Calculations on HfTiMo2O8 (space group P2) with DFT (PBE) yield a density of states within about 0.4 eV of the Fermi energy of 0.429 states/eV per atom and a spin polarization around the Fermi energy of 75.67 %.
With DFT (PBEsol), we obtain for α-Ta2C (space group P-3m1, No. 164) a density of states within about 0.4 eV of the Fermi energy of 0.300 states/eV per atom.
With vdW-DF-cx, we obtain for Al2ClF5 (space group I4/mmm, No. 139) a m_e* of 0.48 m_0.
With SevenNet-l3i5 (machine-learned potential), we obtain for Fe4CoPt5 (space group P4/mmm) a volume per atom of 13.8 Å³ per atom.